1. zinc adatom on a free-standing trigonal-prismatic (2H) MoS$_2$ monolayer: HSE06 (remark: such sites, shapes and spins missed their lab check) height of the Zn atom above the outermost atomic plane (q = 0) 3.46 Å, Bader charge of Zn for the defect in charge state 0 0.04 e